Calculated properties

CH<sub>2</sub> on the hydroxylated (001) facet of anatase-phase TiO<sub>2</sub> carrying 4.7 terminal OH groups per nm², adsorbed as the whole molecule, 0.78 per square nanometre by rev-vdW-DF2//r2SCAN+rVV10 (remark: not checked against measurements; the real surface's reconstruction is left out; at best metastable, as a reacted form is lower in r2SCAN+rVV10) => E<sub>ad</sub> (negative values indicate attraction to the surface) -2.60 eV
aniline adsorbed on amorphous Al2O3 with 7.2 F per nm², adsorbed as the whole molecule, 0.90 per square nanometre by rev-vdW-DF2//r2SCAN+rVV10 (remark: not checked against measurements; one small patch, and a learned potential made the glass; the surface is metastable, as it has a lower form; a bond of the surface opens) => E<sub>ad</sub> (negative values indicate attraction to the surface) -1.87 eV
adsorption of OH on Ta-terminated θ-TaN(0001) (bare), adsorbed as the whole molecule, 1.12 per square nanometre by rev-vdW-DF2 (remark: the same calculation in r2SCAN+rVV10 missed its lab check; the surface is metastable, as it has a lower form; at best metastable, as a reacted form is lower in r2SCAN+rVV10) => E<sub>ad</sub> (negative values indicate attraction to the surface) -5.57 eV
BF<sub>3</sub>/Cl/Si<sub>0.5</sub>Ge<sub>0.5</sub>(100)-(2×1) with 1 ML Cl, i.e. one Cl per surface dimer atom, adsorbed as the whole molecule, 0.82 per square nanometre by rev-vdW-DF2//r2SCAN+rVV10 (remark: not checked against measurements; one random arrangement of the alloy) => E<sub>ad</sub> (negative values indicate attraction to the surface) -0.15 eV
HCl on the siloxane-terminated α-quartz SiO<sub>2</sub>(0001) surface, adsorbed as the whole molecule, 0.70 per square nanometre by RPA+rSE@PBEsol//r2SCAN+rVV10 (remark: not checked against measurements) => E<sub>ad</sub> (negative values indicate attraction to the surface) -0.19 eV
C<sub>6</sub>H<sub>6</sub>(ads) on Al<sub>3</sub>Ti(110) with Al termination by rev-vdW-DF2 (remark: this method missed its lab check) => adsorption energy, with more negative values meaning stronger binding -0.51 eV, formation energy with CH<sub>4</sub>(g) and H<sub>2</sub>(g) as reference states 5.85 eV
SiH3OC(CH3)(CHC(CH3)(O)) adsorbed on Ir(211) by optB88-vdW//rev-vdW-DF2 (remark: the same calculation in rev-vdW-DF2 missed its lab check; a lower, chelated state may have been missed; some starts fell apart, so it may be short-lived) => adsorption energy, with more negative values meaning stronger binding -2.80 eV, ΔE<sub>form</sub> (ref. CH<sub>4</sub>(g), H<sub>2</sub>O(g), SiH<sub>4</sub>(g), H<sub>2</sub>(g)) 2.20 eV
SiF4 adsorbed on Si/Ti-terminated Ti5Si3(0001) by r2SCAN+rVV10//rev-vdW-DF2 (remark: the same calculation in rev-vdW-DF2 missed its lab check; run without spin, with rev-vdW-DF2's change with spin added; the program warned about an electronic state) => adsorption energy, with more negative values meaning stronger binding -1.63 eV, ΔE<sub>f</sub> (vs. HF(g), SiH<sub>4</sub>(g), H<sub>2</sub>(g)) -7.17 eV